DFT results

Task: estimate the TPSS result for AlB2-type ScB2 in P6/mmm.
Answer: electronic density of states near the Fermi level (within about 0.4 eV) 0.293 states/eV per atom

Task: estimate the GGA-PBE result for S on the As site in w-BAs (substitution level 1/18).
Answer: lattice parameter a 3.389 angstrom, lattice constant c 5.563 angstrom, doped-site bond distance d_avg, averaged over the 4 nearest neighbours 2.026 angstrom and volume change per atom -0.789 %